First-principles data

compound	space group	system	functional	remark	result
Ti5Si3 (pentatitanium trisilicide)	P6_3/mcm	hydrogen trapped by the silicon vacancy	r²SCAN	not checked against measurements	log10 of the vacancy concentration per host atom required to trap 50% of the H at 100 °C -5.8; log10 of the vacancy concentration per host atom required to trap 50% of the H at 400 °C -3.6; log10 of the vacancy concentration per host atom required to trap 50% of the H at 800 °C -2.6
4H-silicon carbide	P6_3mc	C_{i}-O_{i} pair, total spin moment of 0 μB in the 0 charge state and 1 μB in the -1 charge state, with a metastable structure in the 0 charge state	HSE06 + one-dimensional multiphonon theory	such values missed their lab check badly, and real capture can be far faster	direct nonradiative multiphonon electron capture cross section at T = 300 K, initial charge state 0 1.5e-17 cm²; direct nonradiative multiphonon electron capture cross section at T = 150 K, initial charge state 0 1.6e-17 cm²; direct nonradiative multiphonon electron capture cross section at T = 450 K, initial charge state 0 1.9e-17 cm²; C_n (300 K, direct multiphonon capture, defect charge q = 0 before capture) 2.9e-10 cm³/s; local Arrhenius activation energy of the electron-capture cross-section σ_n at about 300 K, trap charge 0 before capture 0.01 eV